Computed values

| formula | symmetry | system | theory | remark | spin polarisation of the electronic states near the Fermi level [%] |
|---|---|---|---|---|---|
| Ba₂FeBiO₆(110) slab | Fm3̄m | d_slab = 11.7 Å | r²SCAN | not the ground state; doubtful | 84.48 |
| In₃TiSn₂O₆ | C2/m | - | DFT-LDA | doubtful | 0.48 |